Task: estimate the DFT-PBEsol result for Ag4SnBi (P4/mmm) (remark: without LO-TO splitting).
Answer: highest zone-center phonon 142 cm-1

Task: estimate the DFT-r2SCAN result for Hg₂Mg₂Se₃Te (P-4m2) (-1.6% biaxial strain in the (100) plane) (remark: without LO-TO splitting).
Answer: highest zone-center phonon 294 cm-1

Q: What does DFT-PBEsol give for Al₄P₂AsSb (Pmm2) (at 2 GPa) (remark: without LO-TO splitting)?
A: The highest zone-center phonon is 415 cm-1.

Q: What does CHGNet 0.3.0 (machine-learned potential) give for CaYIrRh₃ (R3m) (remark: without LO-TO splitting)?
A: The highest zone-center phonon is 200 cm-1.

Task: estimate the DFT-HSE06 result for MgHgS₂ (R-3m) (remark: without LO-TO splitting).
Answer: highest zone-center phonon 393 cm-1

Q: What does DFT-r2SCAN give for CsKH₂I₄ (I422) (on the lattice of CsRbH2I4) (remark: without LO-TO splitting)?
A: The highest zone-center phonon is 744 cm-1.

Q: What does r²SCAN+D3(BJ) give for Sb₂S₃ (P2₁/c) (+1.6% biaxial strain in the (010) plane) (remark: without LO-TO splitting)?
A: The highest zone-center phonon is 351 cm-1.

Task: estimate the r²SCAN+D3(BJ)-ATM result for LiAgIn₂S₄ (I-4) (on the lattice of LiAgGa2S4) (remark: without LO-TO splitting).
Answer: highest zone-center phonon 505 cm-1